Computed values

KPbTiTaO6 [R3m] / r2SCAN meta-GGA / heat of formation: -2.71 eV/atom
rhombohedral lanthanum magnesium nitride (La8Mg2N9) [R-3m, no. 166] / r2SCAN meta-GGA / heat of formation: -1.40 eV/atom
orthorhombic yttrium platinum sulfide (Y4PtS2) [Cmcm, no. 63] / r2SCAN+rVV10 / heat of formation: -1.73 eV/atom
tetragonal Mg2AlAsN4 [I-4, no. 82] / r2SCAN+rVV10 / heat of formation: -0.94 eV/atom
double perovskite Ba2MnWO6 / r2SCAN+U / heat of formation: -2.79 eV/atom
hexagonal perovskite RbMgH3 [P6_3/mmc, no. 194] / r2SCAN meta-GGA / heat of formation: -0.34 eV/atom
rhombohedral aluminum chromium oxide (Al3CrO6) [R3, no. 146] / r2SCAN meta-GGA / heat of formation: -3.07 eV/atom
hexagonal magnesium niobium nitride (MgNb2N3) [P6_322, no. 182] / r2SCAN meta-GGA / heat of formation: -1.38 eV/atom
cubic ordered Mg0.5Cd0.5Ag3 [Fm-3m, no. 225] / r2SCAN meta-GGA / heat of formation: -0.08 eV/atom
BaGa2Si4 [Cmc21] / r2SCAN meta-GGA / heat of formation: -0.28 eV/atom
Rb3LiF4 [R-3c] / r2SCAN meta-GGA / heat of formation: -2.92 eV/atom
orthorhombic yttrium indium nitride (YIn11N12) [Cmc2_1, no. 36] / r2SCAN+rVV10 / heat of formation: -0.28 eV/atom
cubic Rb4B6Sb11 [F23, no. 196] / HSE06 hybrid DFT / heat of formation: -0.20 eV/atom
tetragonal La2Zr2O5S2 [I4/mmm, no. 139] / r2SCAN meta-GGA / heat of formation: -3.41 eV/atom
orthorhombic intermetallic DyNiAl4 [Cmcm, no. 63] / r2SCAN meta-GGA / heat of formation: -0.59 eV/atom
cubic Be4SiP4 [P-43m, no. 215] / r2SCAN meta-GGA / heat of formation: -0.25 eV/atom
rhombohedral lead uranium oxide (Pb6UO12) [R3, no. 146] / r2SCAN meta-GGA / heat of formation: -1.50 eV/atom
monoclinic Mg2Ga2(CN2)5 [C2/m, no. 12] / r2SCANh / heat of formation: -0.32 eV/atom
monoclinic Sc6SeS4 [C2/m, no. 12] / DFT (PBEsol) / heat of formation: -1.78 eV/atom
tetragonal Ti3N3F2 [I4/mmm, no. 139] / r2SCAN meta-GGA / heat of formation: -2.38 eV/atom
cubic BaSr3Sc2Ta2O12 [Pn-3, no. 201] / r2SCAN meta-GGA / heat of formation: -3.50 eV/atom
trigonal Na5C4S2 [P-3m1, no. 164] / r2SCAN meta-GGA / heat of formation: -0.66 eV/atom
orthorhombic gadolinium silver oxide (GdAgO3) [Pbcm, no. 57] / r2SCAN meta-GGA / heat of formation: -1.95 eV/atom
SrHgTi2O6 [P42mc] / r2SCANh / heat of formation: -2.79 eV/atom
rhombohedral barium lead bismuth oxide (Ba4PbBi3O12) [R-3, no. 148] / r2SCAN meta-GGA / heat of formation: -1.97 eV/atom
cubic K2Zn(CN)4 [Fd-3m, no. 227] / r2SCAN meta-GGA / heat of formation: -0.20 eV/atom; vs observed: formation enthalpy = -100 kJ/mol (298 K)
orthorhombic AlSbO4 [Cmm2, no. 35] / r2SCAN meta-GGA / heat of formation: -2.29 eV/atom
scheelite-type NaIO4 / r2SCAN+rVV10 / heat of formation: -0.75 eV/atom; vs observed: formation enthalpy = -0.7416 eV/atom (298.15 K)
trigonal BeInAsTe [P3m1, no. 156] / r2SCAN+rVV10 / heat of formation: -0.37 eV/atom
hexagonal nickel manganese sulfide (Ni2MnS3) [P6_3/mmc, no. 194] / r2SCAN meta-GGA / heat of formation: -0.67 eV/atom
Tl2TiOS2 [P21/c] / r2SCAN+rVV10 / heat of formation: -1.40 eV/atom
rhombohedral BaHf(BO3)2 [R-3, no. 148] / r2SCAN meta-GGA / heat of formation: -3.21 eV/atom